Calculated properties

| compound | system | method | remark | ¹⁷O NMR quadrupolar coupling parameter C_Q [MHz] |
|---|---|---|---|---|
| low-density a-InGaZnO<sub>4</sub> model with ρ = 4.75 g·cm⁻³ | O atom (bonded to 1 In, 1 Ga and 2 Zn; 3.04 Å from the defect) at an O vacancy holding two H (charge +2; as one H on metal and a hydroxyl; the missing O was bonded to 2 In and 1 Ga; nearest metals Ga at 1.7 Å, In at 2.0 Å, In at 2.3 Å, In at 3.6 Å and Zn at 4.6 Å) | HSE06 on r²SCAN geometries | such values missed their lab check; a learned potential made the glass | -3.08 |